Simulation summary

compound & space group & system & theory & formation energy from the elements [eV per atom] & experiment \\
\hline
hexagonal MoFeCl6 & P-62m & - & r2SCAN+U+rVV10 & -1.1 & - \\
monoclinic Ba2SeIBr & P2_1/m & - & PBE & -2.0 & - \\
rhombohedral HfBeSe & R-3m & spin-unpolarized & r²SCAN & -0.8 & - \\
triclinic VCrLiO4F & P-1 & - & r2SCAN+U & -2.5 & - \\
U2O3(AsO4)2 & I4/mmm & no spin & r²SCAN & -2.3 & U2O3(AsO4)2 (phase not stated): formation enthalpy -3426 kJ/mol (298 K) \\
orthorhombic GaLaOS2 & Pbcm & - & r²SCAN & -2.2 & - \\
CdCrF5 & Immm & - & r2SCAN+U+rVV10 & -2.8 & - \\
triclinic TiZr3Ca4O12 & P-1 & - & HSE06 & -3.4 & - \\
monoclinic Sr4SiI3Br & C2/m & - & r2SCAN+rVV10 & -1.5 & - \\
monoclinic UPbSrO6 & P2_1 & spin-unpolarized & r²SCAN & -2.5 & - \\
Na5LiO3 & C2/m & - & PBE & -1.3 & - \\
tetragonal Mn2SrGe2 & I4/mmm & - & r²SCAN & -0.5 & - \\
hexagonal AuMg3 & P6_3/mmc & - & r²SCAN & -0.4 & - \\
monoclinic FeLuGd2O6 & P2_1/c & - & r²SCAN & -3.2 & - \\
LiCr2O4 & Pmc21 & - & r2SCAN+U & -2.3 & - \\
orthorhombic Sn4AuFr3 & Imm2 & - & r²SCAN & -0.3 & - \\